[Cr(C2H8N2)(OH)(H2O)3]2+ in water, octahedral, quartet, ligand bound by 2 amine N; ligand, in any protonation state: ethylenediamine
functional: B3LYP-D4/C-PCM with no outer waters
O–H bond length of the H with the most positive partial charge: 0.973 angstrom
ZPE: 536.2 kJ mol⁻¹
co-ordination number of the chromium centre: 6